compound; symmetry; theory; density [g/cm³]; energy above competing phases [meV/atom]; cohesive energy [eV/atom]; states at Fermi level [per eV per atom]
copper titanium selenide (CuTiSe2); No. 164; PBE; 6.24; 147; 4.21; 0.64